At the r2SCAN with HSE06 band edges level, GaN(000-1) contacted by ScZn (remark: this method failed its lab check) shows a Schottky barrier to the conduction band of 0.24 eV and a Schottky barrier to the valence band of 2.91 eV.
At the r2SCAN+rVV10 with HSE06 band edges level, Pm-3m TbHg(100) on F-43m ZnSe(100) (remark: this method failed a lab check: a barrier's change between two metals on one substrate; 4f levels left out) shows a Schottky barrier to the conduction band of 0.90 eV and a Schottky barrier to the valence band of 1.44 eV.
At the r2SCAN level, SiGe(110) contacted by TiAl shows an areal energy density of the interface of 0.43 J m-2.
According to r2SCAN with HSE06 band edges, Si(110) contacted by ErH2 (remark: this method failed its lab check; 4f levels left out) has a Schottky barrier to the conduction band of 0.24 eV and a Schottky barrier to the valence band of 0.88 eV.